Simulation summary

Q: What does HSE06-D3(BJ)//r2SCAN+rVV10 give for the reaction Si-O-H* + GaMe3 → Si-O-GaMe2* + CH4 (next cycle's ligand exchange; following O-H* + SiCl4 → O-SiCl3* + HCl and then O-SiCl3* + H2O → O-SiCl2(OH)* + HCl and then O-SiCl2(OH)* + H2O → O-SiCl(OH)2* + HCl and then O-SiCl(OH)2* + H2O → O-Si(OH)3* + HCl; the grafted Si is bonded to one O of the surface) on (101)-oriented alpha-cristobalite SiO2 with a silanol number of 4.9 OH/nm2 (all single silanols) (1.63 nm² cell) (remark: not checked against measurements)?
A: The energy of adsorption of the unreacted species (exothermic taken as negative) is -0.84 eV, the ΔE_rxn (separated reactants → separated products) is -1.45 eV, the ΔE_rxn (separated reactants → separated products, best site found) is -1.68 eV, the relative energy of the adsorbed product state before desorption (separated reactants = 0) is -1.57 eV and the desorption energy E_des of the gaseous product is 0.12 eV.